Computed values

Q: What does HSE06 hybrid DFT give for H interstitial close to the Ge(001)/Al2O3 interface (0.0 Å inside a-Al2O3, from interface 2, the lower Ge(001)/a-Al2O3 interface, bonded to 1 O in the +1 charge state and to 1 Ge in the -1 state) (remark: one site in one model; shallow levels aren't counted)?
A: The stable charge across the gap of Ge is 1 e.

Q: What does r2SCAN meta-GGA give for a Ge DB (three Ge back bonds) with the DB atom replaced by N near the GeO2/Ge(001) interface (depth in Ge = 1.5 Å, relative to interface 2) (remark: one site in one model; shallow levels aren't counted)?
A: The stable charge across the gap of Ge is 0.00 e.